Simulation summary

Within r2SCANh, tetragonal CaSiN$_{2}$ in I$\bar{4}$2d is found to have a theoretical lowest direct bandgap of 5.48 eV, a ρ$_{calc}$ of 3.35 g cm⁻³ and an E$_{hull}$ (compound itself excluded from the hull) of -51 meV per atom. Measurements on CaSiN2 (orthorhombic, Pbca) find an optical gap of 4.16 eV (approximate value, diffuse reflection spectrum).
Within DFT-HSE06, orthorhombic Rb$_{2}$Mg$_{3}$GeP$_{4}$ in C222 is found to have a theoretical lowest direct bandgap of 2.02 eV.